{"compound": "Mo3B2(100)", "space_group": "P4/mbm", "system": "9.0 Å thin film", "method": "PBE", "mean distance to the nearest neighbour [Å]": 2.124, "distance between the film's outermost nuclei [Å]": 7.711, "shortest distance between two atoms [Å]": 1.791}